DFT results

## OH-terminated amorphous SiO₂ (4.1 OH nm⁻²), reaction O-[C3H9Si]* + MoO2Br2 → O-MoO2Br* + [C3H9Si]Br at a full inhibitor layer of (dimethylamino)trimethylsilane (bound by SiMe3(NMe2) + H* → SiC3H9* + C2H7N; 2.8 per nm²), less one molecule per cell,, at a gas pressure of 10 Pa, in a 1.45 nm² simulation cell
transition-state theory on rev-vdW-DF2//r²SCAN+rVV10 results
remark: not checked against measurements; one patch of a glass that a learned potential made; the slab has a lower form; with estimated vibrations
decadic logarithm of the rate coefficient in s⁻¹ for reaction out of the adsorbed state at 400 °C: 0.2